Calculated properties

1. Er$_3$CuSnS$_7$ (P6$_3$): r2SCAN effective longitudinal optical phonon frequency 31 meV
2. Pd$_3$P$_2$S$_8$ (P$\bar{3}$m1): r²SCAN+rVV10 and r²SCAN effective longitudinal optical phonon frequency 45 meV
3. gamma-TeO$_2$: r2SCAN effective longitudinal optical phonon frequency 56 meV
4. Ba2Cu2ThS5 (C2/m): r2SCAN effective longitudinal optical phonon frequency 28 meV
5. Ba$_3$ScIrO$_6$ (R$\bar{3}$c): r2SCAN effective longitudinal optical phonon frequency 47 meV
6. SrCa2P2 (P-3m1): r²SCAN+rVV10 and r²SCAN effective longitudinal optical phonon frequency 34 meV
7. Y$_3$MgAlS$_7$ (P6$_3$): r2SCAN effective longitudinal optical phonon frequency 39 meV
8. cubic Zn$_2$Ti$_3$O$_8$: r2SCAN effective longitudinal optical phonon frequency 76 meV
9. Sr$_3$CaSn$_4$O$_{12}$ (Pm): r2SCAN effective longitudinal optical phonon frequency 61 meV
10. CaMgIn$_4$S$_8$ (R3m): r2SCAN effective longitudinal optical phonon frequency 36 meV
11. Ge2TeS2 (Cc): r²SCAN+rVV10 and r²SCAN effective longitudinal optical phonon frequency 27 meV
12. Ca$_2$Si$_5$N$_8$ (Cc): r2SCAN effective longitudinal optical phonon frequency 70 meV
13. LaAuOTe (Cmme): r2SCAN effective longitudinal optical phonon frequency 33 meV
14. Ba3YInS6 (R-3c): r²SCAN+rVV10 and r²SCAN effective longitudinal optical phonon frequency 34 meV
15. ordered GaSb$_{0.5}$P$_{0.5}$ (P$\bar{4}$m2): r²SCAN+rVV10 and r²SCAN effective longitudinal optical phonon frequency 38 meV
16. weberite Sr$_2$Sb$_2$O$_7$: r2SCAN effective longitudinal optical phonon frequency 58 meV
17. BeSnAsP (I2$_1$2$_1$2$_1$): r2SCAN effective longitudinal optical phonon frequency 36 meV
18. sulvanite Cu$_3$NbTe$_4$: r²SCAN+rVV10 and r²SCAN effective longitudinal optical phonon frequency 17 meV
19. LaVN$_3$ (P1): r2SCAN effective longitudinal optical phonon frequency 56 meV
20. LaGaSe$_2$ (Cm): r²SCAN+rVV10 and r²SCAN effective longitudinal optical phonon frequency 22 meV
21. Ca$_2$CdAs$_2$ (Cmc2$_1$): r²SCAN+rVV10 and r²SCAN effective longitudinal optical phonon frequency 27 meV
22. ScSe$_2$ (C2/m): r2SCAN effective longitudinal optical phonon frequency 33 meV
23. SbAsO$_4$ (P2$_1$/m): r²SCAN+rVV10 and r²SCAN effective longitudinal optical phonon frequency 54 meV
24. SnB$_4$S$_7$ (Pmn2$_1$): r2SCAN effective longitudinal optical phonon frequency 24 meV